DFT results

crystal & symmetry & theory & result \\
\hline
Li$_{14}$Mn$_{2}$O$_{9}$ & P-3, No. 147 & rigid-ion Morse (force field) & volume per atom 9 Å³/atom \\
Hg3Mg5S7Se & P3m1 & DFT-PBEsol & heat of formation -0.9 eV per atom \\